DFT results

r²SCAN predicts that SrLa2Pd (space group Cmcm, no. 63) has a Sr 4d partial density of states at the Fermi level per eV per Sr atom of 0.51, a La 5d partial density of states at the Fermi level per eV per La atom of 1.14, a La 4f partial density of states at the Fermi level per eV per La atom of 0.088 and a Pd 4d partial density of states at the Fermi level per eV per Pd atom of 0.088.